Mg2RhSi (P63/mmc, #194) / MACE-MPA-0 (machine-learned potential) / bulk modulus B0 98 GPa
FrAgSnCl5F (P1, #1) / r²SCAN / bulk modulus B0 12 GPa
TaWS3Se (Cm) / rVV10 / bulk modulus B0 55 GPa
TiW4 (I4/m) / PET-MAD-S 1.6 (machine-learned potential) / bulk modulus B0 209 GPa
HfTe4 (P4/mcc, #124) / PBEsol / bulk modulus B0 30 GPa
NbGa (I41/amd, #141) / PET-OMAD-S (machine-learned potential) / bulk modulus B0 155 GPa
TaTiP2 (Pc, #7) / PET-OMat-S (machine-learned potential) / bulk modulus B0 166 GPa
NbVW2 (F-43m) / MACE-MPA-0 (machine-learned potential) / bulk modulus B0 287 GPa
ScAu3O6 (P-1, #2) / PBEsol / bulk modulus B0 115 GPa
FeCo2Al8 (Immm, #71) / MACE-MPA-0 (machine-learned potential) (remark: not the ground state) / bulk modulus B0 127 GPa
ordered HfSi0.25Ge0.75 (Pm-3m, #221) / PBEsol / bulk modulus B0 127 GPa
CrRh (Cmmm) / MACE-MPA-0 (machine-learned potential) / bulk modulus B0 205 GPa
Ga4Si2SeS (I-4) / PET-OMat-S (machine-learned potential) / bulk modulus B0 57 GPa
Cd3Zn3S2Te2Se2 (Pm, #6) / Stillinger-Weber (force field) / bulk modulus B0 63 GPa
ordered Ba0.5Ca0.5ZnGe (P-3m1, #164) / PBEsol / bulk modulus B0 42 GPa
LiSn3BiTe5 (R3m) / PET-OMAD-S (machine-learned potential) / bulk modulus B0 33 GPa